With r²SCAN+rVV10, we obtain for alpha-YSF a mass density of 4.83 g/cm^3, a decomposition energy (negative if stable) of -36 meV/atom and an atomization energy per atom of 6.17 eV atom⁻¹. In the lab, it shows a density of 4.79 g/cm³ (tetragonal PbFCl type, X-ray density).